Computed values

Calculations on the (10-11) facet of CaSn2Bi2 (space group R-3m) (11.6-Å-thick slab) with HSE06 yield a work function Φ of 4.30 eV. Calculations on the (110) facet of CrMnCoSi (space group F-43m) (4.0-Å-thick slab) with WC (remark: doubtful: the run may have ended in a false, metastable or unconverged electronic or spin state) yield a density of states within about 0.2 eV of the Fermi energy of 1.196 states/eV per atom, a spin polarisation near the Fermi level of 7.03 % and a highest spin moment of any atom of 2.912 μB. With PBEsol, we obtain for the (101) surface of BaCaPb (space group P4/nmm) (17.8 Å film) an IP of 3.76 eV. With HSE06, we obtain for MnTi2O4 (space group I4_1/amd) (remark: doubtful) a highest spin moment of any atom of 4.428 μB. Calculations on Pb4Sn4Se2Te3S3 (space group Pm) with r²SCAN yield a lowest photon energy hν with α ≥ 10 μm⁻¹ of 1.155 eV, a power reflection coefficient at 589 nm of 56.25 %, a refractive index at 589 nm of 4.895, an extinction coefficient κ (λ = 589 nm) of 3.162, a refractive index at 193 nm of 1.215 and an extinction coefficient κ (λ = 193 nm) of 1.705. Calculations on the (11-20) facet of Cd3HgZnS5 (space group R3m) (6.1-Å-thick slab) with SOGGA yield an IP of 5.74 eV. With r2SCAN+D3(BJ), we obtain for HfTiS2Se2 (space group C2/m) an enthalpy of formation of -1.57 eV/atom. Calculations on UOSe (space group P4/nmm) with PBEsol+SOC (remark: doubtful) yield a computed E_gap of 0.00 eV.